L12-ordered AgAu3 (111) surface, 9.4 Å film | AM05 | work function: 5.08 eV